First-principles data

HfSiO4 (hafnium(IV) silicate) [#141], substitutional Sb on the Hf site, charge -2, spin 1/2, about D2d symmetry, nucleus: O with 1 Si at 1.65 Å and 2 Hf at 2.08 to 2.21 Å, 4.31 Å from the atom with the most spin, mean of 4 alike
functional: HSE06 hybrid DFT
remark: this charge is never the stable one
isotropic ¹⁷O hyperfine constant A_iso: -3.11 MHz
anisotropic part b of the ¹⁷O hyperfine interaction (A∥ = a_iso + 2b): -0.34 MHz
CQ(¹⁷O): 3.01 MHz
quadrupolar asymmetry parameter ηQ: 0.68
Voronoi atomic spin population ρ: 0.002 electrons
p-projected spin magnetization within the atom's PAW sphere: 0.001 electrons

monoclinic hafnium(IV) oxide [#14], pair made of a Cu interstitial defect and substitutional Si on the Hf site, charge 0, spin 1/2, about C1 symmetry, nucleus: O with 3 Hf at 2.04 to 2.21 Å and 1 Cu at 2.22 Å, 2.22 Å from the atom with the most spin
functional: r2SCAN on HSE06 geometries
remark: in a test radical the isotropic part was over 25% off the all-electron value
isotropic ¹⁷O hyperfine constant A_iso: -30.7 MHz
anisotropic part b of the ¹⁷O hyperfine interaction (A∥ = a_iso + 2b): -4.50 MHz

monoclinic ZrO2 [P21/c], F on O's site next to Nb on Zr's site, charge +1, spin 1/2, on the O site with 3 Zr at a mean 2.09 Å, about C1 symmetry, nucleus: O with 1 Nb at 1.99 Å and 2 Zr at 2.11 to 2.18 Å, 1.99 Å from the atom with the most spin
functional: r2SCAN on HSE06 geometries
remark: in a test radical the isotropic part was over 25% off the all-electron value
isotropic ¹⁷O hyperfine constant A_iso: 1.53 MHz
anisotropic part b of the ¹⁷O hyperfine interaction (A∥ = a_iso + 2b): -1.94 MHz

α-aluminum(III) oxide, pair made of substitutional Y on the Al site and substitutional F on the O site, charge 0, spin 1/2, about C1 symmetry, nucleus: O with 4 Al at 1.85 to 1.96 Å, 3.53 Å from the atom with the most spin
functional: DD-PBE0 on HSE06 geometries
remark: this charge is never the stable one
isotropic ¹⁷O hyperfine constant A_iso: -64.3 MHz
anisotropic part b of the ¹⁷O hyperfine interaction (A∥ = a_iso + 2b): -4.38 MHz
CQ(¹⁷O): 1.82 MHz
Voronoi atomic spin population ρ: 0.043 electrons